First-principles data

crystal & symmetry & system & theory & average distance between the defect B atom and 3 neighboring O atoms [Å] & F–Si bond length at the defect [Å] \\
\hline
alpha-quartz SiO2 & P3221 & B on Si's site next to interstitial F, charge -1, C1 symmetry & RPBE at r²SCAN's lattice & 1.377 & 1.654 \\